Simulation summary

According to r²SCAN, a Si dangling bond (backed by three Si, a model of the Pb1 centre) with added F near the interface of Si4O5N2 on Si(001) (1.1 Å into the Si from interface 2) (remark: one site in one model; the site was built around H, so may be tight; a lower structure may be missing; not checked against measurements) has a binding energy (positive if bound) relative to interstitial F 5.3 Å into the Si (Fermi level at the VBM of Si) of 2.12 eV, a binding energy (positive if bound) relative to interstitial F 5.3 Å into the Si (Fermi level at mid-gap of Si) of 2.50 eV and a binding energy (positive if bound) relative to interstitial F 5.3 Å into the Si (Fermi level at the CBM of Si) of 2.69 eV.